| Formula | Case | Theory | Remark | Result |
|---|---|---|---|---|
| hydroxylated (001) face of monoclinic-phase HfO2 bearing 7.6 bridging OH groups per square nanometer | C atom (in C6H18N3Sn; bonded to 3 H and N; C-N 1.47 Å) of the adsorbed product of the step O-H* + Sn(NMe2)4 → O-Sn(NMe2)3* + HNMe2, adsorbate coverage of 0.95 per nm² | HSE06 ΔSCF on r²SCAN+rVV10 geometries | not checked against measurements; the product may have lower forms | shift in C 1s binding energy from that of C bonded to 3 H and N in tetrakis(dimethylamido)tin(IV) vapour -0.42 eV |
| O vacancy close to the Si(001)/Si4O5N2 interface | at a depth of 2.8 Å in amorphous Si4O5N2 from interface 1, 2-fold coordinated by Si | HSE06 hybrid DFT | one site in one model; this method missed its lab check | isotropic 29Si hyperfine splitting constant of the atom bearing the most spin density, in the +1 charge state -980.7 MHz |
| process Ga(SiCl3)Cl2(g) + e⁻ → Ga(SiCl3)Cl(g) + Cl⁺(g) + 2e⁻ | - | r²SCAN-D4//ωB97X-D3(BJ) | not checked against measurements | thermochemical onset at 0 K 17.18 eV |
| formation of the GeBrI⁺/Br⁻ ion pair in electron collisions with free GeBr2I molecules | - | CCSD(T)//ωB97X-D3(BJ) | not checked against measurements | thermochemical onset at 0 K 7.52 eV |